Simulation summary

According to r²SCAN+rVV10, a free-standing (001) film of 6 cation layers cut from monoclinic (P21/c) ZrO2 (2×1 cell, bare, doped with 2 Sc for Zr and 1 O vacancy per 54 Å² cell, dopants in the second cation layer) (remark: not checked against measurements; includes a move of the O vacancy to the surface) has a Sc doping energy relative to bixbyite Sc2O3 as reactant and monoclinic ZrO2 as product of 0.361 eV per Sc and a change in the vacuum level difference across the slab relative to the undoped slab (surface closer to the dopants minus surface farther away) of -1.35 eV.

At the DD-PBE0 level, interstitial hydrogen in amorphous indium gallium tin oxide (In:Ga:Sn = 1:1:1) (remark: a learned potential made the glass; not checked against measurements) shows a standard deviation among sites of the lowest single-hop oxygen-to-oxygen proton hopping barrier, charge state +1 of 0.33 eV.